Within HSE06, the neutral platinum vacancy (next to 4 Mg and 5 Sc) in Mg-Sc-Pt compound MgSc₃Pt₂ (#26) (pure-element reservoirs, 24-atom supercell) (remark: doubtful: it includes the strain energy of another functional's geometry) is found to have a ΔEf of 3.34 eV.
Within r²SCAN, a neutral aluminum antisite on the yttrium site in YAlN₂ (yttrium aluminum nitride) (#115) (pure-element reservoirs, 32-atom supercell) is found to have a ΔEf of 0.02 eV.
A neutral gallium antisite on the phosphorus site (next to 2 Al, 1 Ga and 1 Sc) in Sc₃Ga₂Al₃P₈ (scandium gallium aluminum phosphide) (#35) (pure-element reservoirs, 32-atom supercell) was studied in r²SCAN, where its ΔEf equals 2.95 eV.
Within HSE06, a neutral F vacancy in SrVZnF6 (P312) (27-atom cell, from the pure elements) (remark: doubtful: it includes the strain energy of another functional's geometry) is found to have a ΔEf of 6.27 eV.
Within r2SCAN+SOC, a neutral tantalum antisite on the niobium site (site 3 of 4) in ordered Ta₀.₅Nb₀.₅As₀.₁₂₅P₀.₈₇₅ (#8) (pure-element reservoirs, 32-atom supercell) (remark: doubtful: it includes the strain energy of another functional's geometry) is found to have a ΔEf of 0.18 eV.
The neutral sulfur vacancy (site 2 of 3) in ordered TiPtS₁.₅Se₂.₅ (#6) (pure-element reservoirs, 24-atom supercell) was studied in HSE06+D3(BJ) (remark: doubtful: it includes the strain energy of another functional's geometry), where its ΔEf equals 2.60 eV.
Within rSCAN, the neutral arsenic vacancy (4-fold site) in NaBe₄As₃ (sodium beryllium arsenide) (#166) (pure-element reservoirs, 32-atom supercell) (remark: doubtful: it includes the strain energy of another functional's geometry) is found to have a ΔEf of 3.39 eV.
Within PBEsol+D3(BJ), a neutral gallium antisite on the aluminum site in ordered In₀.₅Ga₀.₂₅Al₀.₂₅As (#121) (pure-element reservoirs, 40-atom supercell) (remark: doubtful: it includes the strain energy of another functional's geometry) is found to have a ΔEf of 0.22 eV.
A neutral Zr vacancy in ScAgZrS4 (Imma) (28-atom cell, from the pure elements) was studied in r²SCAN, where its ΔEf equals 9.55 eV.
A neutral S-on-Te antisite (site 2 of 5) in Cd5ZnSTe5 (P3m1) (36-atom cell, from the pure elements) was studied in PBEsol, where its ΔEf equals -0.14 eV.
Within HSE06, the neutral tellurium vacancy (next to 4 Mg) in Mg₃S₄Te₂Zn₃ (#156) (pure-element reservoirs, 36-atom supercell) (remark: doubtful: it includes the strain energy of another functional's geometry) is found to have a ΔEf of 2.45 eV.
A neutral oxygen interstitial defect in Mg-Ta-Fe compound MgTa₃Fe₈ (#8) (pure-element reservoirs, 36-atom supercell) was studied in r²SCAN, where its ΔEf equals -1.37 eV.
A neutral Mo vacancy (site 1 of 4) in Mo2S3Se (R3m) (36-atom cell, from the pure elements) was studied in r2SCAN+rVV10, where its ΔEf equals 6.46 eV.
Within r2SCAN+SOC, a neutral zinc antisite on the cadmium site in CdZn₅S₆ (cadmium zinc sulfide) (#8) (pure-element reservoirs, 48-atom supercell) (remark: doubtful: it includes the strain energy of another functional's geometry) is found to have a ΔEf of -0.36 eV.
A neutral La vacancy in La2AsSb (P63/mmc) (32-atom cell, from the pure elements) was studied in r2SCAN+D3(BJ)-ATM, where its ΔEf equals 6.28 eV.
A neutral V-on-Sr antisite in SrAgVO4 (P21/m) (28-atom cell, from the pure elements) was studied in r²SCAN (remark: doubtful: it includes the strain energy of another functional's geometry), where its ΔEf equals 3.52 eV.
A neutral native tantalum interstitial in Sr₂TaO₄ (strontium tantalum oxide) (#139) (pure-element reservoirs, 35-atom supercell) was studied in HSE06 (remark: doubtful: it includes the strain energy of another functional's geometry), where its ΔEf equals 5.89 eV.
The neutral aluminum vacancy (site 1 of 9) in Pt-Ni-Cu-Al compound Pt₄NiCuAl₉ (#8) (pure-element reservoirs, 45-atom supercell) was studied in vdW-DF2 (remark: doubtful: it includes the strain energy of another functional's geometry), where its ΔEf equals 0.13 eV.
Within N12, the neutral selenium vacancy (site 5 of 5) in ordered CdS₀.₂₅Se₀.₆₂₅Te₀.₁₂₅ (#8) (pure-element reservoirs, 32-atom supercell) (remark: doubtful: it includes the strain energy of another functional's geometry) is found to have a ΔEf of 2.64 eV.
A neutral native carbon interstitial in CN₂Zr₃ (#187) (pure-element reservoirs, 36-atom supercell) was studied in r2SCAN+SOC (remark: doubtful: it includes the strain energy of another functional's geometry), where its ΔEf equals 3.47 eV.
Within HSE06, a neutral Zr-on-Sc antisite (site 2 of 3) in Sc5ZrP6 (C2/m) (36-atom cell, from the pure elements) (remark: doubtful: it includes the strain energy of another functional's geometry) is found to have a ΔEf of 0.26 eV.
A neutral titanium antisite on the aluminum site in Ti-Al compound Ti₂Al (#189) (36-atom cell, Al-rich growth conditions) was studied in LDA (remark: doubtful: it includes the strain energy of another functional's geometry), where its ΔEf equals 0.91 eV.
Within rVV10, the neutral bromine vacancy (site 2 of 2) in Ga₂PbBr₆ (gallium lead bromide) (#146) (pure-element reservoirs, 36-atom supercell) is found to have a ΔEf of 2.69 eV.
Within MS-PBEl, a neutral silver antisite on the aluminum site (next to 3 Ag and 9 Al) in Ag-Al compound Ag₃Al₅ (#10) (32-atom cell, Ag-rich growth conditions) (remark: doubtful: it includes the strain energy of another functional's geometry) is found to have a ΔEf of -0.15 eV.